orthorhombic In3AlSbAs3 [#25], pressure: 2 GPa / DFT (PBEsol) / lowest optical-branch frequency at the BZ center (negative for an imaginary mode): 38.43 1/cm
Sn6SiO8 [F-43m], +3.38% shear strain between [110] and [001] / r2SCAN+D3(BJ)-ATM / ε∞ (isotropic average): 4.936
monoclinic AlNbO4 [#13] / DD-r2SCANH / calculated bandgap: 5.4 eV
tetragonal GdFe2Si2 [#139] / DFT (PBEsol) / lattice parameter a: 3.928 Å / cell length c: 9.485 Å / crystallographic density Dx: 7.379 g/cm3 / average nearest-neighbor distance ⟨dNN⟩: 2.408 Å